- rhombohedral AgPtPdB in R3m, no. 160: r²SCAN states at the Fermi level per eV per atom of its element (Pd 4d) 0.13, states at the Fermi level per eV per atom of its element (Pt 5d) 0.14, states at the Fermi level per eV per atom of its element (Ag 4d) 0.039, states at the Fermi level per eV per atom of its element (B 2p) 0.20
- orthorhombic PdHo5Sb2 in Pnma, no. 62: r2SCAN+rVV10 quadrupole coupling size (Sb) 73.3 MHz, highest NQR line (Sb) 20.0 MHz
- monoclinic C4H8Br2CdN8 in P2_1/c, no. 14: r2SCAN+rVV10 mean Bader basin volume (Cd) 16.0 Å³, mean Bader basin volume (C) 5.6 Å³, mean Bader basin volume (N) 17.0 Å³, mean Bader basin volume (H) 3.1 Å³, mean Bader basin volume (Br) 37.5 Å³
- tetragonal ZnAg2O2 in P4_32_12, no. 96: HSE06 theoretical least direct gap 1.31 eV, theoretical band gap with spin-orbit coupling 1.29 eV
- YRuIn3 in Pm-3m: r²SCAN bulk modulus 99 GPa
- orthorhombic RhSrO3 in Cmcm, no. 63: r²SCAN nearest neighbours (Rh–O) 1.98 Å, nearest neighbours (Sr–O) 2.48 Å
- rhombohedral InScY2S6 in R3, no. 146: r²SCAN hole mass (in the ab plane) 2.2 m_e, hole mass (along c) 0.78 m_e
- trigonal VSnMnF6 in P-31c, no. 163: HSE06 theoretical least direct gap 3.07 eV, theoretical band gap with spin-orbit coupling 2.89 eV
- hexagonal Pt3Ir3Zr10 in P-62m, no. 189: r²SCAN colour CIELAB (L*) 79, colour CIELAB (a*) -1, colour CIELAB (b*) 6, colour CIELAB (C*) 6
- tetragonal HgNaKTe2 in I-4m2, no. 119: r2SCAN+rVV10 hole mass (in the ab plane) 2.9 m_e, hole mass (along c) 0.11 m_e
- rhombohedral UY3Na3S8 in R-3m, no. 166: r²SCAN energy of formation -2.06 eV per atom
- triclinic C30H22 in P-1, no. 2: r2SCAN+rVV10 bulk over shear modulus 2.62, longitudinal sound speed 3.51 km/s, transverse sound speed 1.76 km/s, mean sound speed 1.98 km/s, Debye temperature 280 K, minimum lattice thermal conductivity 0.89 W/(m K)
- orthorhombic CdTbFrSe3 in Cmcm, no. 63: r2SCAN+rVV10 (remark: 4f levels left out) energy above hull 0.0 meV/atom, density 6.35 g/cm³, formation energy with spin-orbit coupling -1.590 eV/atom
- ikaite (CaCO3·6H2O): r2SCAN+rVV10 field gradient Vzz (Ca) 2.39 ×10²¹ V/m², field gradient's asymmetry (Ca) 0.10, quadrupole coupling size (Ca) 2.35 MHz, highest NQR line (Ca) 0.504 MHz, field gradient Vzz (C) 3.00 ×10²¹ V/m², field gradient's asymmetry (C) 0.05
- YNi5Zn7 in Imm2: r²SCAN width of hyperbolic range 0.00 eV, mean interband ε2 from 800 to 2500 nm 43
- Na2Ba2SrAl4F20 in P21/c: HSE06 theoretical least direct gap 9.65 eV, theoretical band gap with spin-orbit coupling 9.64 eV
- monoclinic NpSm2K2Se6 in C2/m, no. 12: r2SCAN+rVV10 energy of formation -1.91 eV per atom
- Eu3MnAlS7 in P63: r²SCAN quadrupole coupling size (Al) 1.26 MHz, highest NQR line (Al) 0.377 MHz
- monoclinic SnCu2Pt8 in C2/m, no. 12: r²SCAN resistivity times mean free path along worst axis 17.4 ×10⁻¹⁶ Ω m²
- orthorhombic Ga3PtLa2 in Pmm2, no. 25: r²SCAN states at the Fermi level 0.81 per eV per atom
- rhombohedral Sb16Te3 in R-3m, no. 166: r2SCAN+rVV10 volume 31.1 Å³ per atom
- Rb3AgI2 in I4/mmm: HSE06 theoretical least direct gap 2.25 eV, theoretical band gap with spin-orbit coupling 2.19 eV, theoretical least direct gap with spin-orbit coupling 2.24 eV
- tetragonal Sn6InLa in P4/mmm, no. 123: r²SCAN electrons per atom (filled shells, In 5p) 1.6, band centre from the Fermi level (filled shells, In 5p) -4.96 eV, electrons per atom (filled shells, Sn 5s) 1.6, band centre from the Fermi level (filled shells, Sn 5s) -6.70 eV, electrons per atom (filled shells, Sn 5p) 2.4, band centre from the Fermi level (filled shells, Sn 5p) -2.93 eV
- hexagonal LuFrO2 in P6_3/mmc, no. 194: r²SCAN mean Bader charge (Fr) 0.79 e, mean Bader charge (Lu) 2.17 e, mean Bader charge (O) -1.48 e
- orthorhombic In2MgSrBa2 in Pmc2_1, no. 26: r²SCAN nearest neighbours (Mg–In) 3.07 Å, nearest neighbours (Ba–In) 3.46 Å, nearest neighbours (Sr–In) 3.48 Å
- monoclinic V2TiSrO8 in C2/m, no. 12: r²SCAN quadrupole coupling size (Ti) 13.0 MHz, highest NQR line (Ti) 2.76 MHz, field gradient Vzz (V) 1.25 ×10²¹ V/m², field gradient's asymmetry (V) 0.24, quadrupole coupling size (V) 1.57 MHz, highest NQR line (V) 0.335 MHz
- ordered inverse spinel magnesium indium oxide in P4_122, no. 91: r²SCAN mean Bader charge (Mg) 1.76 e, mean Bader charge (In) 1.90 e, mean Bader charge (O) -1.39 e
- TaRuRhIn in F-43m: r²SCAN sizes of spin moments (with spin-orbit coupling, Ru) 0.41 μB, sizes of spin moments (with spin-orbit coupling, Rh) 0.40 μB, net spin moment (with spin-orbit coupling) 0.88 μB per formula unit
- tetragonal Cu2PbCaF8 in I-4, no. 82: r²SCAN mean electron mass 23.00 electron masses
- tetragonal ZnRh3La2Sb4 in P-4m2, no. 115: r²SCAN mean Bader basin volume (La) 23.0 Å³, mean Bader basin volume (Rh) 21.5 Å³, mean Bader basin volume (Zn) 15.9 Å³, mean Bader basin volume (Sb) 23.8 Å³
- cubic VNpBa2O6 in Fm-3m, no. 225: HSE06 theoretical least direct gap 1.93 eV
- SrCaMg6 in Amm2: r²SCAN resistivity times mean free path along worst axis 17.2 ×10⁻¹⁶ Ω m²